Simulation summary

formula; symmetry; case; theory; remark; result
Pb2SnHgS4; P2/m; -; r2SCAN meta-GGA; -; average distance from the S site to its 6 nearest neighbors 2.911 Å
MgPbHg2Te4; I-42m; -; DFT (PBEsol); -; cell volume per atom 37.1 Å³/atom
Ni2CoCuIn2; P3m1, #156; biaxial ε_∥ = -3%, (0001) plane; SevenNet-l3i5 (machine-learned potential); -; cell volume per atom 13.7 Å³/atom
Pb2SnHf3O9; Cmmm; -; DFT (PBEsol); -; heat of formation -2.60 eV atom⁻¹
Heusler MnPd2Sb; Fm-3m, #225; -; DFT (PBEsol); -; heat of formation -0.29 eV atom⁻¹
Fe2PdNi9; P4/mmm; -; DFT (PBEsol); -; heat of formation -0.04 eV atom⁻¹
Pb4Fe3O8I; P4/mmm, #123; 3 GPa; r2SCAN meta-GGA; -; "near-Fermi-level density of states (DOS, window half-width ≈ 0.4 eV) 0.175 states/eV per atom; spin polarization P close to the Fermi level -64.99 %; largest local magnetic moment (spin contribution) 4.081 μB"
zincblende magnesium selenide; -; -; r2SCAN meta-GGA; -; cell volume per atom 26.2 Å³/atom
CoNi2Ag3Al6; Pm, #6; -; PBEsol+DMFT; -; theoretical energy band gap 0.00 eV
BaIn2O4; R-3m; -; TASK; doubtful; orientationally averaged effective hole mass (harmonic average) 2.967 m_0
AgCu3Au3In; P-6m2; at 9 GPa; LDA (VWN); -; near-Fermi-level density of states (DOS, window half-width ≈ 0.2 eV) 0.233 states/eV per atom
Ga3AlPSb3; R3m, #160; biaxial ε_∥ = -0.5%, (0001) plane; HSE06 hybrid DFT; -; near-Fermi-level density of states (DOS, window half-width ≈ 0.2 eV) 0.019 states/eV per atom
Hf5Co; Cmmm; -; PET-OMat-S (machine-learned potential); -; bulk modulus B_0 111 GPa
AgAl2Se4; P-42m; -; DFT (PBEsol); without LO-TO splitting; highest phonon wavenumber at q = 0 (without LO–TO splitting) 390 1/cm
ZrTe; P-6m2; +2.4% uniaxial strain along [11-20]; r2SCAN meta-GGA; -; "near-Fermi-level density of states (DOS, window half-width ≈ 0.2 eV) 0.142 states/eV per atom; strain energy 3.835 meV per atom; applied uniaxial stress (σ > 0 for tension) 2.184 GPa"
HfMnCoPt; Pmmm; +1% biaxial strain in the (001) plane; MACE-MPA-0 (machine-learned potential); -; cell volume per atom 14.9 Å³/atom